- BaGeO9Si3 (P-6c2): r2SCAN stiffness matrix element C11 223 GPa, stiffness matrix element C12 77.8 GPa, stiffness matrix element C13 91.2 GPa, stiffness matrix element C33 261 GPa, stiffness matrix element C44 65.7 GPa
- NiAuAl4 intermetallic (P4/mmm): r2SCAN spectral position of the reflectivity minimum 520 nm, reflectance R(λ_dip) 23 %
- barium manganese americium oxide BaMn2Am2O7 (I4/mmm): r2SCAN+U Ba 5d partial density of states at the Fermi level per eV per Ba atom 0.005, Mn 3d partial density of states at the Fermi level per eV per Mn atom 0.19, Am 6d partial density of states at the Fermi level per eV per Am atom 0.052, Am 5f partial density of states at the Fermi level per eV per Am atom 0.86, O 2p partial density of states at the Fermi level per eV per O atom 0.060
- CLa2Sc2Si2 (I4/mmm): r2SCAN electric field gradient Vzz at La -8.20 ×10²¹ V/m², ηQ(La) 0.00, magnitude of CQ(La) 40.9 MHz, highest ν_NQR(La) 8.76 MHz, electric field gradient Vzz at Sc -10.3 ×10²¹ V/m², ηQ(Sc) 0.00
- silver selenite (Ag2SeO3) (P21/c): r2SCAN stiffness matrix element C46 1.6 GPa
- Sr2CoRh2 intermetallic (Immm): r2SCAN E_form -0.1 eV/atom
- SrAl2Te4 (I4/m): r2SCAN+rVV10 me* 0.41 m₀
- Mg3HfCu8 intermetallic (P3m1): r2SCAN CIELAB lightness 86, a* coordinate in CIELAB color space -1, b* value 4, C*ab 4
- sodium nickel uranium selenide NaNiUSe3 (Cmcm): r2SCAN per-atom electron population of the occupied Ni(3d) states 8.7, DOS-weighted average of E − EF over occupied Ni 3d states -1.72 eV, per-atom electron population of the occupied U(6d) states 2.6, per-atom electron population of the occupied U(5f) states 3.0, DOS-weighted average of E − EF over occupied U 5f states -0.75 eV, per-atom electron population of the occupied Se(4p) states 4.5
- rubidium chromium oxide RbCr4O8 (I4/m): r2SCAN+U magnetization M 0.7 μ_B/atom
- cesium tantalum iodide CsTaI6 (C2/c): r2SCAN+rVV10 stiffness matrix element C46 -0.8 GPa
- nickel tin telluride NiSnTe (Pca21): r2SCAN nearest-neighbour bond length d(Ni–Te) 2.57 angstrom, nearest-neighbour bond length d(Ni–Sn) 2.62 angstrom
- PtCu5Ga2 intermetallic (Pbam): r2SCAN mean atoms-in-molecules (AIM) charge on Pt -0.95 e, mean atoms-in-molecules (AIM) charge on Cu 0.02 e, mean atoms-in-molecules (AIM) charge on Ga 0.43 e
- Ca3LaPd2 intermetallic (Pmc21): r2SCAN bare intraband plasma frequency ħω_p 2.04 eV, smallest eigenvalue of the unscreened plasma frequency tensor 1.93 eV, lowest-energy plasmon 9.54 eV, quasi-static Q_LSPR (−ε1/ε2) at 633 nm 0.84, solar-weighted absorptance of an optically thick sample 41 %, T_vis of a 10 nm film 47 %
- CSbY3 (Cmmm): r2SCAN resistivity–mean free path product along the worst axis 33.2 ×10⁻¹⁶ Ω m²
- CrNi6Rh2 intermetallic (C2/m): r2SCAN Ni–Ni nearest-neighbor distance 2.47 angstrom, nearest-neighbour bond length d(Ni–Rh) 2.51 angstrom, nearest-neighbour bond length d(Cr–Rh) 2.55 angstrom